r2SCAN gives Sc4Ru3Al (P4/mmm) a density of states at the Fermi energy of 0.60 per eV per atom.
r²SCAN+rVV10 predicts that La3Sc2Se7 (C2/m) has a density of states at the Fermi energy of 0.14 per eV per atom.
r2SCAN gives Hf4FeCoP2 (Pm) a density of states at the Fermi energy of 0.46 per eV per atom.
r2SCAN predicts that ScNb5 (Cmmm) has a density of states at the Fermi energy of 1.45 per eV per atom.
r²SCAN+U predicts that CoPdRh2O6 (Cmmm) has a density of states at the Fermi energy of 0.50 per eV per atom.
r2SCAN predicts that HfTiCu (I4mm) has a density of states at the Fermi energy of 0.49 per eV per atom.
r2SCAN gives Ca3PdPt (P2_1/c) a density of states at the Fermi energy of 0.37 per eV per atom.
r2SCAN predicts that V2IrN (R3m) has a density of states at the Fermi energy of 0.73 per eV per atom.
r2SCAN predicts that NbPd9Zn2 (P4/mmm) has a density of states at the Fermi energy of 0.69 per eV per atom.
r2SCAN predicts that Fe4Rh (C2/m) has a density of states at the Fermi energy of 0.42 per eV per atom.
r2SCAN predicts that LiEu2Fe2N3 (C2/c) has a density of states at the Fermi energy of 0.18 per eV per atom.
r2SCAN predicts that V2GaN (P6_3/mmc) has a density of states at the Fermi energy of 0.68 per eV per atom.